Simulation summary

## bare Ir(111), surface Ir atom (bonded to 9 Ir, and to Cl of the adsorbate; level with the adsorbate-free surface's top heavy atom; one of 3 alike) beside the adsorbed product of the step TiCl4 → TiCl3* + Cl*, coverage 0.98 per nm²
r2SCAN ΔSCF on r2SCAN+rVV10 geometries results
remark: its lab check passed, but had no case like this; the product may have lower forms
Ir 4f7/2 binding energy (referenced to the Fermi level, calibrated to one measured line): 60.43 eV
Ir 4f7/2 BE shift from the substrate signal: -0.38 eV
initial-state contribution to the Ir 4f7/2 core-level shift relative to the substrate peak: -0.37 eV
relaxation contribution to the Ir 4f7/2 chemical shift with respect to the substrate peak: -0.01 eV